Calculated properties

| crystal | symmetry | method | average electron effective mass [mₑ] |
|---|---|---|---|
| monoclinic ordered ZnS0.5Se0.25Te0.25 | Pm | PBEsol | 0.14 |